{"formula": "Mo3Si", "sg": "Pm-3n, No. 223", "case": "freestanding 0.92 nm (100) film, 7 atomic layers thick, with two Mo/Si-terminated surfaces", "xc": "PBEsol on rescaled r²SCAN geometries", "remark": "this method missed its lab check on elements' work functions", "work function Φ [eV]": 4.70}